r2SCAN gives Zr6Zn23B in Fm-3m an unscreened intraband plasma energy of 2.32 eV, an energy of the lowest plasmon mode of 14.73 eV, a solar energy absorption of an opaque layer of 42 %, a T_vis of a 10 nm film of 19 % and an average interband dielectric loss factor ε″ over the 800–2500 nm band of 39. r²SCAN shifted to the HSE06 gap predicts that NaCaScF6 in P4_2nm has a n∞ of 1.42, an ion-clamped dielectric constant of 2.01, a refractive index at 589 nm of 1.42, a zero-frequency electronic birefringence Δn(0) of 0.024, a Δn at 589 nm of 0.024 and a constringence of 88.